| crystal | space group | system | functional | remark | result |
|---|---|---|---|---|---|
| Ga3SbTe2 | P-3m1 | - | PBEsol | - | average DOS within approximately ±0.2 eV of the Fermi level 0.367 states/eV per atom; intraband plasma frequency ωp (isotropic average) 6.832 eV; unscreened plasma energy in the basal plane 6.771 eV; Drude plasma energy ħω_p along the c axis 6.953 eV; direction-averaged resistivity scaling figure of merit (ρ0λ) 12.53 10⁻¹⁶ Ω m²; ρ0λ within the basal plane 12.24 10⁻¹⁶ Ω m² |
| Mg2Ni4AsP3 | Amm2 | shear strain of +5.4% between the [100] and [001] directions | LDA | - | average DOS within approximately ±0.2 eV of the Fermi level 0.416 states/eV per atom; energy relative to the unstrained structure 3.830 meV per atom; tangential stress 1.722 GPa |
| Ca3InO | Pm-3m | under 2 GPa | PBEsol | - | average DOS within approximately ±0.2 eV of the Fermi level 0.726 states/eV per atom; intraband plasma frequency ωp (isotropic average) 3.583 eV; direction-averaged resistivity scaling figure of merit (ρ0λ) 15.20 10⁻¹⁶ Ω m² |
| Lu2ZrInO | P4/mmm | lattice parameters set to Y2ZrInO values | PBEsol | - | average DOS within approximately ±0.2 eV of the Fermi level 0.707 states/eV per atom; intraband plasma frequency ωp (isotropic average) 3.640 eV; unscreened plasma energy in the basal plane 3.673 eV; Drude plasma energy ħω_p along the c axis 3.573 eV; direction-averaged resistivity scaling figure of merit (ρ0λ) 15.63 10⁻¹⁶ Ω m²; ρ0λ within the basal plane 16.04 10⁻¹⁶ Ω m² |
| Sc3S2 | R-3m | shear strain of +6.75% between the [11-20] and [0001] directions | HSE12 | - | average DOS within approximately ±0.2 eV of the Fermi level 0.507 states/eV per atom; energy relative to the unstrained structure 17.34 meV per atom; tangential stress 4.179 GPa |
| Nb2WMo | C2/m | - | r2SCAN | - | average DOS within approximately ±0.2 eV of the Fermi level 0.645 states/eV per atom; average Fermi velocity 7.020 10⁵ m/s; intraband plasma frequency ωp (isotropic average) 8.019 eV; direction-averaged resistivity scaling figure of merit (ρ0λ) 6.717 10⁻¹⁶ Ω m² |
| CrRh4 | I4/m | - | LDA | - | average DOS within approximately ±0.2 eV of the Fermi level 1.292 states/eV per atom; degree of spin polarisation around EF 6.27 %; largest local spin magnetic moment μ_spin 1.100 μB |
| LaAuAlSi2 | I4mm | - | r2SCAN+D3(BJ)-ATM | - | average DOS within approximately ±0.2 eV of the Fermi level 0.244 states/eV per atom |
| VMo | Fd-3m | - | LAK | - | average DOS within approximately ±0.2 eV of the Fermi level 0.972 states/eV per atom; average Fermi velocity 4.687 10⁵ m/s |
| Rh7Ga | Fm-3m | - | PBEsol+SOC | - | average DOS within approximately ±0.2 eV of the Fermi level 1.056 states/eV per atom |
| LaIrPt | Imma | - | HSEsol | - | average DOS within approximately ±0.2 eV of the Fermi level 0.513 states/eV per atom |
| Ba2TaSnO6 | P4/mmm | +1.5% strain along [110], no Poisson relaxation | TM | - | average DOS within approximately ±0.2 eV of the Fermi level 0.100 states/eV per atom; energy relative to the unstrained structure 2.268 meV per atom; σ_uniaxial (tensile > 0) 3.850 GPa |
| PtNi3Ge2 | P4mm | - | rSCAN | - | average DOS within approximately ±0.2 eV of the Fermi level 0.222 states/eV per atom |
| ScTi5 | P-62m | lattice parameters set to ScHf5 values | vdW-DF-cx | - | average DOS within approximately ±0.2 eV of the Fermi level 1.601 states/eV per atom |
| SrZrCu2 | P4/mmm | - | PBEsol | - | average DOS within approximately ±0.2 eV of the Fermi level 0.912 states/eV per atom; average Fermi velocity 3.073 10⁵ m/s; Voigt–Reuss–Hill shear modulus 30.38 GPa; E_Hill 79.05 GPa; elastic constant C11 101.0 GPa; elastic constant C12 57.87 GPa |
| MoPt3 | Pmmn | -0.8% biaxial strain in the (100) plane | r2SCAN | - | average DOS within approximately ±0.2 eV of the Fermi level 0.640 states/eV per atom; energy relative to the unstrained structure 3.270 meV per atom; mean biaxial stress (tension positive) -4.438 GPa |
| CoPtSi4 | P4/mmm | at 12 GPa | WC | - | average DOS within approximately ±0.2 eV of the Fermi level 0.204 states/eV per atom |
| WPt2Cu | P4/mmm | -0.75% (100) biaxial strain | TM | - | average DOS within approximately ±0.2 eV of the Fermi level 0.453 states/eV per atom; average Fermi velocity 5.501 10⁵ m/s; energy relative to the unstrained structure 2.512 meV per atom; mean biaxial stress (tension positive) -3.580 GPa |
| quaternary Heusler MnCoNiSn | - | +0.5% (001) biaxial strain | AM05 | - | average DOS within approximately ±0.2 eV of the Fermi level 0.866 states/eV per atom; average Fermi velocity 3.264 10⁵ m/s; degree of spin polarisation around EF -44.02 %; largest local spin magnetic moment μ_spin 3.319 μB; energy relative to the unstrained structure 0.007 meV per atom; mean biaxial stress (tension positive) 0.090 GPa |
| Sc3SnC | Pm-3m | - | PBEsol | - | average DOS within approximately ±0.2 eV of the Fermi level 0.489 states/eV per atom; intraband plasma frequency ωp (isotropic average) 3.000 eV; direction-averaged resistivity scaling figure of merit (ρ0λ) 19.35 10⁻¹⁶ Ω m² |
| Sn3MnO | Pm-3m | - | HSE06 | - | average DOS within approximately ±0.2 eV of the Fermi level 0.376 states/eV per atom; degree of spin polarisation around EF -8.66 %; largest local spin magnetic moment μ_spin 4.804 μB |
| Hf2AlN MAX phase | P6_3/mmc | - | PBEsol | - | average DOS within approximately ±0.2 eV of the Fermi level 0.344 states/eV per atom; Voigt–Reuss–Hill shear modulus 115.0 GPa; E_Hill 279.6 GPa; elastic constant C11 314.0 GPa; elastic constant C12 82.62 GPa; elastic constant C13 102.4 GPa |
| MnFe2Ni | I4/mmm | -1% (001) biaxial strain | HSE12s | doubtful: it relaxed to a cell whose proportions differ from the given one's by over 8% | average DOS within approximately ±0.2 eV of the Fermi level 0.466 states/eV per atom; degree of spin polarisation around EF -48.50 %; largest local spin magnetic moment μ_spin 4.212 μB; energy relative to the unstrained structure -125.1 meV per atom; mean biaxial stress (tension positive) 1.857 GPa |
| CuHf2As3 | P-4m2 | - | rev-vdW-DF2 | - | average DOS within approximately ±0.2 eV of the Fermi level 0.360 states/eV per atom |